Computed values

formula & space group & case & method & remark & top optical phonon [cm⁻¹] \\
\hline
ThNi2 & P6/mmm & - & PET-OMat-S (machine-learned potential) & without LO-TO splitting & 224 \\
tetragonal ScYAl$_2$N$_4$ & P$\bar{4}$2m, #111 & - & PET-OMAD-S+D3(BJ) (machine-learned potential) & without LO-TO splitting & 666 \\
orthorhombic Cd$_4$Sn$_2$S$_4$TeSe & Amm2, #38 & - & PET-OMAD-S (machine-learned potential) & without LO-TO splitting & 228 \\
orthorhombic Mn$_2$Fe$_2$PdNi$_3$ & Pmmm, #47 & - & MACE-MPA-0 (machine-learned potential) & without LO-TO splitting & 260 \\
monoclinic PtNi$_3$Ge$_2$Si$_2$ & Pm, #6 & - & MACE-MPA-0 (machine-learned potential) & without LO-TO splitting & 347 \\
trigonal Cu$_2$PtNi & P3m1, #156 & - & SevenNet-0 (machine-learned potential) & without LO-TO splitting & 257 \\
orthorhombic InCu$_3$O$_2$ & Pmma, #51 & - & MACE-MPA-0 (machine-learned potential) & without LO-TO splitting & 576 \\
Mg3As2 & P-3m1 & on the lattice of Mg3Sb2 & PW91 & without LO-TO splitting & 207 \\
monoclinic In$_5$GaP$_6$ & Pm, #6 & - & PET-OMat-S (machine-learned potential) & without LO-TO splitting & 331 \\
orthorhombic NbVN$_2$ & Pmm2, #25 & +0.8% biaxial strain in the (001) plane & SevenNet-l3i5 (machine-learned potential) & without LO-TO splitting & 610 \\
trigonal MnFe$_2$Ni$_9$ & P$\bar{3}$m1, #164 & - & PET-OMat-S (machine-learned potential) & without LO-TO splitting & 292 \\
cubic NbCo$_2$ & Fd$\bar{3}$m, #227 & on the lattice of MoCo2 & GGA-PBEsol & without LO-TO splitting & 409 \\